Computed values

crystal, space group, case, theory, remark, result
Ti6CO2, "P-31m, trigonal", -, LDA, -, density of states within about 0.4 eV of the Fermi energy 0.848 states/eV per atom
calcium platinum arsenide (CaPtAs), "P-6m2, hexagonal", -, MACE-MPA-0 (machine-learned potential), -, volume 21.5 Å3/atom
YRhAu2 intermetallic, "I4/mmm, tetragonal", "(1 0 0) face, 6.0 Å film", HSE06, -, calculated bandgap energy 0.00 eV
MgVO3, Cmcm, "(010) surface, 5.1 Å film", HSE12s, -, calculated bandgap energy 4.37 eV
InSiTe3, "P-31m, trigonal", "Mg dopant on an In site (Mg_In), 1 in 6", HSE06+D3(BJ), -, calculated max. energy gap near EF 0.931 eV; calculated energy separation between the highest filled and lowest empty states 0.000 eV
Au3GeSb, "P-1, triclinic", "(1 0 0) face, 8.5 Å film", HSE06, -, density of states within about 0.2 eV of the Fermi energy 0.279 states/eV per atom
NiAgCu2Al6, Cm, "neutral Al vacancy (site 5 of 6), 30-atom cell", r²SCAN, -, density of states within about 0.4 eV of the Fermi energy 0.212 states/eV per atom
Co3Ni, R-3m, "(11-20) surface, 7.3 Å film", HSE06, doubtful: it includes the strain energy of another functional's geometry, surface energy σ 1.88 J/m^2
TiVAl2, P4/mmm, "(110) surface, 9.6 Å film", HSE06, -, density of states within about 0.2 eV of the Fermi energy 0.433 states/eV per atom
Ag4Au5Cu intermetallic, "P2/m, monoclinic", -, HISS, -, density of states within about 0.4 eV of the Fermi energy 0.200 states/eV per atom
RbFeO6I, "P312, trigonal", "(11-20) face, 5.0 Å film", r²SCAN, -, electron affinity χ 5.60 eV
Ba4Ru3O10, Cmce, "In substituting for Ru (site 1 of 2), 1 in 6", PBEsol, doubtful, substitutional energy -0.18 eV
MgAg5Ga6, C2/m, "(010) surface, 8.8 Å film", PBEsol, -, surface energy σ 0.85 J/m^2
francium potassium iodide (FrKI2), "R-3m, rhombohedral", "(10-10) face, 9.0 Å film", r²SCAN, -, surface energy σ 0.20 J/m^2
FeRh2In intermetallic, "Fm-3m, cubic", -, r²SCAN, -, magnetic moment per atom 1.12 μB per atom
LiSn2BiSe4, P2/m, "neutral Li-on-Bi antisite, 32-atom cell, from the pure elements", PBEsol, -, E_f -0.97 eV
Cs2AgAuCl2Br4, "I4/mmm, tetragonal", "(1 0 0) face, 11.3 Å film", PBEsol, -, surface energy σ 0.14 J/m^2
Sc2Pd2Pt2Zn3 intermetallic, "Cm, monoclinic", -, r²SCAN, -, density of states within about 0.4 eV of the Fermi energy 0.322 states/eV per atom; mixing energy relative to Sc2Pt4Zn3 and Sc2Pd4Zn3 in the C2/m structure -12.14 meV atom⁻¹
Ge3As2P, "C2/m, monoclinic", "isolated sheet, 1 layer", HSE12s, doubtful, average electron effective mass 0.25 m_e
lanthanum gold zinc silicide (La2AuZnSi2), "P-6m2, hexagonal", "(11-20) face, 10.6 Å film", HSE06, -, calculated bandgap energy 0.00 eV
titanium(II) chloride, "C2/m, monoclinic", "isolated sheet, 2 layers", r2SCAN+D3(BJ), -, VBM depth below vacuum 4.75 eV
cobalt chromium telluride (CoCr2Te4), -, "slab cut parallel to the (001) plane, about 12 Å thick (on the ordered crystal's own axes), with S for the outermost Te", HSE06, -, calculated bandgap energy 0.00 eV
BaSrMgPd intermetallic, "R3m, rhombohedral", "(11-20) face, 4.6 Å film", HSE06, -, calculated bandgap energy 0.00 eV
MgZnS2, P-4m2, "Sb substituting for Zn, 1 in 8", DD-r2SCANH, doubtful, calculated max. energy gap near EF 1.907 eV